formula & symmetry & system & theory & remark & result \\
\hline
diffusion of the pair of substitutional Mg and a vacancy on Si sites along the (211) twin boundary in C11b WSi2 & - & - & DFT-PBEsol & not checked against measurements & migration barrier (along [1-20]) 2.01 eV; migration barrier (along [21-5]) 2.01 eV; migration barrier in the easiest direction minus the bulk's 1.19 eV \\
RhSi & Pnma & Cr migration by the vacancy mechanism, on Rh's site, paired with a vacancy of Rh, axes b < a < c & PBEsol on r²SCAN geometries & not checked against measurements; an upper bound; activation energies built on it missed their lab check & migration barrier (along [010]) 2.93 eV; upper bound on the migration barrier (within the (001) plane) 3.06 eV; upper bound on the migration barrier (in all three dimensions) 3.63 eV; top of the highest hop in which the guest moves (above the lowest guest-vacancy pair) 2.30 eV \\
disilicon dinitride oxide & #36 & Au_i migration, path: the lowest for long-range travel along one line, charge +1 & DFT-HSE06 & not checked against measurements & migration barrier 0.54 eV; migration volume (positive if pressure raises the barrier) 5.2 Å³; slope of the migration barrier with tensile biaxial strain in the (001) plane -102 meV/%; slope of the migration barrier with tensile strain under uniaxial stress along [100] -5 meV/% \\
Ti2AlC & #194 & tin diffusion via vacancies, occupying the Al lattice site, associated with a missing Al atom & DFT-r2SCAN & not checked against measurements; activation energies built on it missed their lab check & migration barrier (within the (001) plane) 0.89 eV; top of the highest hop in which the guest moves (above the lowest guest-vacancy pair) 0.79 eV \\
diffusion of the pair of substitutional Al and a vacancy on Si sites along the (114)[1-10] symmetric tilt grain boundary in C11b MoSi2 & - & - & DFT-r2SCAN & not checked against measurements & migration barrier (along [1-10]) 2.09 eV; migration barrier (along [22-1]) 3.46 eV; migration barrier in the easiest direction minus the bulk's 1.49 eV; migration barrier in the easiest direction minus the bulk's, plus the segregation energy -0.93 eV \\
molybdenum & #229 & scandium diffusion via vacancies, occupying the Mo lattice site, associated with a missing Mo atom & optB86b-vdW on r²SCAN geometries & not checked against measurements & migration barrier (in all three dimensions) 1.25 eV; top of the highest hop in which the guest moves (above the lowest guest-vacancy pair) 0.69 eV; solute-vacancy binding energy (positive if they attract) 0.06 eV \\
zirconium disilicide & #63 & Be_i migration, cell edges c, a, b in order of increasing length & PBEsol on r²SCAN geometries & not checked against measurements & migration barrier (within the (010) plane) 2.23 eV; upper bound on the migration barrier (in all three dimensions) 3.52 eV; solution energy at the highest saddle (against bulk Be) 3.14 eV \\
tantalum diboride & #191 & manganese diffusion via vacancies, occupying the Ta lattice site, associated with a missing Ta atom & DFT-r2SCAN & not checked against measurements; the ideal crystal is unstable in this method; an upper bound; activation energies built on it missed their lab check & migration barrier (within the (001) plane) 5.46 eV; upper bound on the migration barrier (in all three dimensions) 7.90 eV; top of the highest hop in which the guest moves (above the lowest guest-vacancy pair) 1.95 eV \\
hafnium nitride & #225 & gallium diffusion via vacancies, occupying the N lattice site, associated with a missing N atom & RPBE on r²SCAN geometries & not checked against measurements; activation energies built on it missed their lab check & migration barrier (in all three dimensions) 3.26 eV; top of the highest hop in which the guest moves (above the lowest guest-vacancy pair) 3.26 eV \\
diffusion of the pair of substitutional Ni and a vacancy on Si sites along the (131) twin boundary in C54 TiSi2 & - & a, b, c in order of increasing length & RPBE & not checked against measurements & migration barrier (along [10-1]) 1.49 eV; migration barrier (in the plane, perpendicular to [10-1]) 1.58 eV; migration barrier in the easiest direction minus the bulk's 0.71 eV; migration barrier in the easiest direction minus the bulk's, plus the segregation energy -1.10 eV \\
Ti2AlN & #194 & silver diffusion via vacancies, occupying the Al lattice site, associated with a missing Al atom & RPBE on r²SCAN geometries & not checked against measurements; activation energies built on it missed their lab check & migration barrier (within the (001) plane) 0.71 eV; top of the highest hop in which the guest moves (above the lowest guest-vacancy pair) 0.60 eV \\
ruthenium monosilicide & #221 & palladium diffusion via vacancies, occupying the Ru lattice site, associated with a missing Ru atom & PBEsol on r²SCAN geometries & not checked against measurements; an upper bound; activation energies built on it missed their lab check & migration barrier (in all three dimensions) 3.88 eV; top of the highest hop in which the guest moves (above the lowest guest-vacancy pair) 2.32 eV \\